formula	case	method	remark	quadrupole coupling C_Q of ⁶⁷Zn [MHz]
a-InZnO (In:Zn = 1:5)	Zn atom (bonded to 4 O at 1.92 to 2.00 Å) (the highest in coupling of 3 such), quenched structure 6, no defects	r2SCAN with semicore states	such values missed their lab check; a learned potential made the glass	-9.0
a-InZnO (In:Zn = 2:1)	Zn atom (bonded to 4 O and 1 H; to 4 O without the defect; 1.80 Å from the defect) at an O vacancy holding one H (charge +1; as H on metal; the missing O was bonded to 2 In and 1 Zn; nearest metals Zn at 1.8 Å, In at 2.1 Å, In at 2.6 Å, In at 3.7 Å and Zn at 3.8 Å)	HSE06 on r2SCAN geometries	such values missed their lab check; a learned potential made the glass; includes a lasting rearrangement of the glass	19.8